Computed values

Compound	Space group	Method	Result
MgHgTe2	P3m1	DFT (PBEsol)	shear modulus (Hill average) 12.02 GPa; Young's modulus (Hill average) 32.69 GPa; elastic constant C11 57.11 GPa; elastic constant C12 33.65 GPa; elastic constant C13 26.04 GPa
Al3P2As	Imm2	GFN1-xTB (tight binding)	shear modulus (Hill average) 35.37 GPa; Young's modulus (Hill average) 90.71 GPa; Poisson's ratio (Hill average) 0.282; Vickers hardness (empirical estimate) 5.341 GPa; longitudinal speed of sound in a polycrystal 6.437 km/s; transverse speed of sound in a polycrystal 3.546 km/s